Computed values

1. Sm2CoNiIn [Pbam]: DFT (PBE) formation energy -0.35 eV/atom
2. Pb4SSe4Zn [I4mm]: PET-MAD-S 1.6 (machine-learned potential) formation energy -0.61 eV/atom
3. Ag2CrFeO4 [C2]: PBE+U formation energy -1.46 eV/atom
4. ordered SnS0.5Se1.5 [P-3m1], P-3m1 ordering, 25% unlike pairs: PBE+rVV10L (remark: doubtful: it includes the strain energy of another functional's geometry) formation energy -0.37 eV/atom
5. KNb2O6Sc [P4/mmm]: DFT (PBEsol) (remark: doubtful: it includes the strain energy of another functional's geometry) formation energy -2.47 eV/atom
6. Al4Ga3InN8 [Cm]: r2SCAN meta-GGA formation energy -1.07 eV/atom
7. Al5CoTiW [P4/mmm]: DFT (PBE) formation energy -0.18 eV/atom
8. ordered Ta0.25Nb0.75C [C2/m]: PET-OMat-S (machine-learned potential) formation energy -0.56 eV/atom
9. HfNiGe2 [Pmc21]: DFT (PBE) formation energy -0.30 eV/atom
10. AgHf2 [I4/mmm]: r²SCAN+SOC formation energy -0.11 eV/atom
11. ordered Sn0.5Ge0.5O [Aem2]: DFT-LDA (remark: doubtful: it includes the strain energy of another functional's geometry) formation energy -1.31 eV/atom
12. ordered ZnS0.5Se0.5 [R3m]: DFT-LDA (remark: doubtful: it includes the strain energy of another functional's geometry) formation energy -0.77 eV/atom
13. GeHfN8Si4 [Pm]: PET-MAD-S 1.6 (machine-learned potential) formation energy -1.10 eV/atom
14. S7SeSn2W2 [P3m1]: r2SCAN meta-GGA (remark: doubtful: it includes the strain energy of another functional's geometry) formation energy -0.39 eV/atom
15. GeSi2C3 [P63mc]: DFT (PBEsol) formation energy -0.05 eV/atom
16. CNZr2 [P-3m1]: DFT (PBE) formation energy -1.36 eV/atom
17. AlAsCo2Gd2 [P4mm]: PET-OMat-S (machine-learned potential) formation energy -0.61 eV/atom
18. W2S3Se [P3m1]: vdW-DF-cx (remark: doubtful: it includes the strain energy of another functional's geometry) formation energy -0.73 eV/atom
19. Ba2NbO6Ti [P4/mmm]: DFT (PBE) (remark: doubtful: it includes the strain energy of another functional's geometry) formation energy -3.11 eV/atom
20. ordered Sn0.3Ge0.7 [R3m]: SCAN (remark: doubtful: it includes the strain energy of another functional's geometry) formation energy 0.06 eV/atom
21. As2BaPd2 [C2/m]: DFT (PBE) formation energy -0.74 eV/atom
22. ordered Ta0.25Nb0.75N [P-6m2]: DFT (PBE) formation energy -1.17 eV/atom
23. ordered GaAs0.25Sb0.75 [Cmmm]: DFT (PBE) formation energy 0.13 eV/atom
24. Ba2O9SrTi3 [Cmmm]: LAK (remark: doubtful: it includes the strain energy of another functional's geometry) formation energy -3.48 eV/atom